Ga2O3 (R-3c), cleavage on the (0001) plane, corundum-type structure, cut between atomic planes 0.60 Å apart, with Ga outermost on both sides; r2SCAN (remark: on a k-mesh that may miss the band edges); theoretical E_g with the two halves rigidly pulled apart by 0.15 Å: 3.35 eV; theoretical E_g with the two halves rigidly pulled apart by 0.3 Å: 3.19 eV; theoretical E_g with the two halves rigidly pulled apart by 0.45 Å: 2.96 eV; theoretical E_g with the two halves rigidly pulled apart by 0.53 Å: 2.82 eV; theoretical E_g with the two halves rigidly pulled apart by 0.6 Å: 2.66 eV; theoretical E_g with the two halves rigidly pulled apart by 0.8 Å: 2.22 eV
aluminum nitride (AlN) (P6_3mc), ordered alloy with C substituting for 1 of 8 Al atoms, wurtzite-derived Al7CN8 supercell, neutral, Cm, under [0001] uniaxial tension, remaining stresses fully relaxed; r2SCAN (remark: the cell distorts with no load, and only one orientation of that was followed; on a k-mesh that may miss the band edges); theoretical band gap at 12.5% tensile strain (highest occupied to lowest unoccupied level, zero if the solute adds carriers): 0.71 eV; theoretical band gap at 12.8% tensile strain (highest occupied to lowest unoccupied level, zero if the solute adds carriers): 0.64 eV; theoretical band gap at 13.1% tensile strain (highest occupied to lowest unoccupied level, zero if the solute adds carriers): 0.59 eV; theoretical band gap at 13.4% tensile strain (highest occupied to lowest unoccupied level, zero if the solute adds carriers): 0.52 eV; theoretical band gap at 13.8% tensile strain (highest occupied to lowest unoccupied level, zero if the solute adds carriers): 0.43 eV